According to LDA, C4H6N6O3 (C2/c) (at 3 GPa) has a theoretical bandgap energy of 2.24 eV.